| formula | case | functional | remark | ⁶⁷Zn quadrupole coupling constant (C_Q) [MHz] | asymmetry η<sub>Q</sub> of the quadrupole coupling tensor |
|---|---|---|---|---|---|
| amorphous phase of InGaZnO<sub>4</sub> (270 K/ps quench) | Zn atom (bonded to 4 O; 2.60 Å from the defect) at interstitial H (charge -1; as a hydroxyl; nearest metals Zn at 2.6 Å, In at 2.7 Å, In at 2.7 Å, In at 2.7 Å and In at 2.9 Å) | r2SCAN | such values missed their lab check; a learned potential made the glass; it may ionize in a larger cell; metals trap two of the electrons, and in HSE06 such forms are almost never as stable as charge +1 | 28.9 | 0.38 |